Calculated properties

r²SCAN+rVV10 gives polar orthorhombic (Pca21) Hf0.75Zr0.25O2 with Al on 6.25% of the cation sites and compensating vacancies on 1.56% of the O sites (stress-free, one quasi-random Hf23Zr7Al2O63 cell) an effective coordination number of oxygen of 3.3 and a mean bond length of oxygen atoms of 2.109 Å.

r²SCAN ΔSCF on r²SCAN+rVV10 geometries gives a surface O atom (bonded to 2 Al, and to Al of the adsorbate; 2.2 Å below the adsorbate-free surface's top heavy atom) beside the adsorbed product of the step O-H* + AlMe3 → O-AlMe2* + CH4 on amorphous Al2O3 surface at a coverage of 7.2 OH per nm² (adsorbed at a surface density of 0.90 × 10¹⁴ per cm²) (remark: its lab check passed, but had no case like this; one small patch, and a learned potential made the glass; the surface is metastable, as it has a lower form; the product may have lower forms) an O 1s binding energy (referenced to the vacuum level of the adsorbate-free surface, calibrated to one measured line) of 536.65 eV, an O 1s binding energy shift relative to the substrate peak of 0.62 eV, an initial-state component of the O 1s binding energy shift with respect to the substrate line of 0.59 eV and an O 1s XPS shift due to final-state effects, measured from the substrate's own peak of 0.03 eV.